Simulation summary

a perovskite YScO3(110)/rhombohedral Sb2TeSe2(0001) junction was studied in r2SCAN+rVV10 with HSE06 band edges, where its valence-band edge of YScO3 above that of Sb2TeSe2 equals -1.22 eV and its conduction-band edge of YScO3 above that of Sb2TeSe2 equals 4.58 eV.
a CaFe2O4-type SrIn2O4(100)/hexagonal WSe2(0001) junction was studied in r2SCAN+rVV10 with HSE06 band edges, where its valence-band edge of SrIn2O4 above that of WSe2 equals -1.60 eV and its conduction-band edge of SrIn2O4 above that of WSe2 equals 0.469 eV.
a rhombohedral RbDyS2(10-14)/cubic Ge(110) junction was studied in r2SCAN+rVV10 with HSE06 band edges (remark: 4f levels left out), where its valence-band edge of RbDyS2 above that of Ge equals -1.99 eV and its conduction-band edge of RbDyS2 above that of Ge equals 0.480 eV.
a pyrite-type RuSe2(100)/cubic CdS(100) junction was studied in r2SCAN+rVV10 with HSE06 band edges, where its valence-band edge of RuSe2 above that of CdS equals 0.766 eV and its conduction-band edge of RuSe2 above that of CdS equals -0.118 eV.
a tetragonal NiSi3P4(100)/orthorhombic Rb2PtS2(001) junction was studied in r2SCAN+rVV10 with HSE06 band edges, where its valence-band edge of NiSi3P4 above that of Rb2PtS2 equals 0.120 eV and its conduction-band edge of NiSi3P4 above that of Rb2PtS2 equals -1.38 eV.
Within r2SCAN+rVV10 with HSE06 band edges, a tetragonal AlInAs2(100) [zincblende (110)]/monoclinic Ga2O3(100) junction, coincidence cell 2 is found to have a valence-band edge of AlInAs2 above that of Ga2O3 of 3.31 eV and a conduction-band edge of AlInAs2 above that of Ga2O3 of 0.540 eV.
Within r2SCAN+rVV10 with HSE06 band edges, a stannite Cu2CdGeTe4(001)/cubic InP(100) junction, coincidence cell 2 is found to have a valence-band edge of Cu2CdGeTe4 above that of InP of -0.0738 eV and a conduction-band edge of Cu2CdGeTe4 above that of InP of -0.931 eV.
Within r2SCAN+rVV10 with HSE06 band edges, a cubic LaAlO3(110)/cubic Ag2O(110) junction is found to have a valence-band edge of LaAlO3 above that of Ag2O of -1.44 eV and a conduction-band edge of LaAlO3 above that of Ag2O of 2.40 eV.
a rhombohedral CaCO3(10-14)/orthorhombic SrCO3(100) junction was studied in r2SCAN+rVV10 with HSE06 band edges, where its valence-band edge of CaCO3 above that of SrCO3 equals 0.155 eV and its conduction-band edge of CaCO3 above that of SrCO3 equals 0.885 eV.
F-43m ScAuSn(110) on F-43m ZnSe(110) was studied in r2SCAN+rVV10 with HSE06 band edges, where its valence-band edge of ScAuSn above that of ZnSe equals 1.81 eV and its conduction-band edge of ScAuSn above that of ZnSe equals -0.376 eV.
a zinc-blende ZnTe(110)/tetragonal Ba2CaWO6(112) junction was studied in r2SCAN+rVV10 with HSE06 band edges, where its valence-band edge of ZnTe above that of Ba2CaWO6 equals 2.63 eV and its conduction-band edge of ZnTe above that of Ba2CaWO6 equals 0.414 eV.
a rhombohedral RbNdS2(10-14)/cubic BaF2(110) junction, coincidence cell 2 was studied in r2SCAN+rVV10 with HSE06 band edges (remark: 4f levels left out), where its valence-band edge of RbNdS2 above that of BaF2 equals 4.15 eV and its conduction-band edge of RbNdS2 above that of BaF2 equals -1.61 eV.
Within r2SCAN+rVV10 with HSE06 band edges, a tetragonal Ba2ZnN2(101)/tetragonal Pr2O2Te(101) junction (remark: 4f levels left out) is found to have a valence-band edge of Ba2ZnN2 above that of Pr2O2Te of 0.175 eV and a conduction-band edge of Ba2ZnN2 above that of Pr2O2Te of -0.888 eV.
Within r2SCAN+rVV10 with HSE06 band edges, a tetragonal MgF2(100)/cubic PbS(100) junction is found to have a valence-band edge of MgF2 above that of PbS of -7.10 eV and a conduction-band edge of MgF2 above that of PbS of 2.09 eV.
a tetragonal PbTiO3(100)/cubic Ge(110) junction, coincidence cell 3 was studied in r2SCAN+rVV10 with HSE06 band edges, where its valence-band edge of PbTiO3 above that of Ge equals -2.22 eV and its conduction-band edge of PbTiO3 above that of Ge equals -0.0382 eV.
Within r2SCAN+rVV10 with HSE06 band edges, a rhombohedral InSe(0001)/trigonal SrGeTeO6(0001) junction is found to have a valence-band edge of InSe above that of SrGeTeO6 of 0.619 eV and a conduction-band edge of InSe above that of SrGeTeO6 of -3.50 eV.
Within r2SCAN+rVV10 with HSE06 band edges, a tetragonal AlInAs2(100) [zincblende (110)]/cubic BaSnO3(110) junction, coincidence cell 2 is found to have a valence-band edge of AlInAs2 above that of BaSnO3 of 3.16 eV and a conduction-band edge of AlInAs2 above that of BaSnO3 of 1.97 eV.
Within r2SCAN+rVV10 with HSE06 band edges, a cubic RbGeI3(110)/tetragonal HgCdTe2(100) [zincblende (110)] junction is found to have a valence-band edge of RbGeI3 above that of HgCdTe2 of 0.728 eV and a conduction-band edge of RbGeI3 above that of HgCdTe2 of 0.653 eV.
Within r2SCAN+rVV10 with HSE06 band edges, Fd-3m Ge(110) on F-43m ErNiSb(110), fit 2 (remark: 4f levels left out) is found to have a valence-band edge of Ge above that of ErNiSb of 0.324 eV and a conduction-band edge of Ge above that of ErNiSb of 0.598 eV.
Within r2SCAN+rVV10 with HSE06 band edges, P63/mmc WSe2(0001) on Fm-3m SnTe(110), fit 2 is found to have a valence-band edge of WSe2 above that of SnTe of -0.769 eV and a conduction-band edge of WSe2 above that of SnTe of 0.392 eV.
Within r2SCAN+rVV10 with HSE06 band edges, P63/mmc MoS2(0001) on Fdd2 PdF4(100) is found to have a valence-band edge of MoS2 above that of PdF4 of 1.87 eV and a conduction-band edge of MoS2 above that of PdF4 of 0.360 eV.
Within r2SCAN+rVV10 with HSE06 band edges, Pa-3 ZnSe2(100) on Pm-3m PbTiO3(100) is found to have a valence-band edge of ZnSe2 above that of PbTiO3 of 0.837 eV and a conduction-band edge of ZnSe2 above that of PbTiO3 of -0.217 eV.
Within r2SCAN+rVV10 with HSE06 band edges, F-43m TaRuSb(110) on I-42d CdGeAs2(101) is found to have a valence-band edge of TaRuSb above that of CdGeAs2 of -0.154 eV and a conduction-band edge of TaRuSb above that of CdGeAs2 of 0.639 eV.
I4/mmm Rb2HgO2(101) on Pmc21 AlInN2(100) [wurtzite (11-20)] was studied in r2SCAN+rVV10 with HSE06 band edges, where its valence-band edge of Rb2HgO2 above that of AlInN2 equals -2.08 eV and its conduction-band edge of Rb2HgO2 above that of AlInN2 equals -1.20 eV.